Calculated properties

With PET-MAD-S 1.6 (machine-learned potential), we obtain for cubic TiTaNbIr (F$\bar{4}$3m, #216) (remark: without LO-TO splitting) a highest optical phonon frequency at Γ of 235 1/cm.

Calculations on CdCN2 (R-3m) (+0.75% uniaxial strain along [1-100]) with DFT (PBEsol) (remark: without LO-TO splitting) yield a highest optical phonon frequency at Γ of 2040 1/cm.

Calculations on ZnMoN2 (P63/mmc) with DFT (PBEsol) (remark: without LO-TO splitting) yield a highest optical phonon frequency at Γ of 724 1/cm.

With hybrid DFT (HSE06), we obtain for orthorhombic TiMo$_2$ (Cmmm, #65) (same cell size and shape as TiNb$_2$) (remark: without LO-TO splitting) a highest optical phonon frequency at Γ of 211 1/cm.

Calculations on cubic ScHfMo$_4$ (F$\bar{4}$3m, #216) (at p = 2.5 GPa) with DFT (PBEsol) (remark: without LO-TO splitting) yield a highest optical phonon frequency at Γ of 342 1/cm.

With PET-OMAD-S (machine-learned potential), we obtain for orthorhombic Sc$_3$Sb$_2$Se (Immm, #71) (uniaxially strained by -3.6% along [100]) (remark: without LO-TO splitting) a highest optical phonon frequency at Γ of 253 1/cm.

Calculations on LaBr2 (R3m) with r2SCAN+D3(BJ) (remark: without LO-TO splitting) yield a highest optical phonon frequency at Γ of 183 1/cm.

With DFT (r2SCAN), we obtain for tetragonal Cs$_2$TeBr$_4$I$_2$ (I4/mmm, #139) (remark: without LO-TO splitting) a highest optical phonon frequency at Γ of 182 1/cm.

With DFT (r2SCAN), we obtain for Pb2CdSnTe4 (R3m) (remark: without LO-TO splitting) a highest optical phonon frequency at Γ of 129 1/cm.

Calculations on orthorhombic In$_2$TeS (Pmn2$_1$, #31) (uniaxially strained by +1% along [001]) with DFT (r2SCAN) (remark: without LO-TO splitting) yield a highest optical phonon frequency at Γ of 301 1/cm.

With DFT (r2SCAN), we obtain for orthorhombic VRuPtAu (Pmmm, #47) (biaxially strained by -1.5% in the (100) plane) (remark: doubtful; without LO-TO splitting) a highest optical phonon frequency at Γ of 220 1/cm.

With rVV10, we obtain for Hf2ZrS3Te3 (P3m1) (remark: without LO-TO splitting) a highest optical phonon frequency at Γ of 298 1/cm.

With EAM (force field), we obtain for monoclinic W$_5$Ti$_3$ (Pm, #6) (remark: without LO-TO splitting) a highest optical phonon frequency at Γ of 387 1/cm.

With DFT (PBEsol), we obtain for monoclinic BeZn$_3$Se$_4$ (Pm, #6) (remark: without LO-TO splitting) a highest optical phonon frequency at Γ of 479 1/cm.

Calculations on orthorhombic Au$_3$NbSe$_2$Te$_2$ (Cmm2, #35) with DFT (PBEsol) (remark: without LO-TO splitting) yield a highest optical phonon frequency at Γ of 273 1/cm.

Calculations on rhombohedral RbAsTe$_2$ (R3m, #160) with PET-MAD-S 1.6+D3(BJ) (machine-learned potential) (remark: without LO-TO splitting) yield a highest optical phonon frequency at Γ of 187 1/cm.